DFT results

The reaction Hf(NEtMe)4 → HfC12H32N4(H)* (in which the surface's O-H bond parts, with what it took from the surface in brackets; Hf(NEtMe)4 = tetrakis(ethylmethylamido)hafnium) at a full inhibitor layer of bis(dimethylamino)dimethylsilane (bound by SiMe2(NMe2)2 + H* → SiC4H12N* + C2H7N; 1.7 per nm²) on a-HfO2 with an OH site density of 6.7 sites/nm² (1.19 nm² cell, gas at 10 Pa) was studied in transition-state theory on ωB97M-V//r2SCAN+rVV10 (remark: not checked against measurements; a product has no bond to the surface, and might desorb; one patch of a glass that a learned potential made; with estimated vibrations), where its lg(k_rev/s⁻¹), T = 250 °C equals 10.9.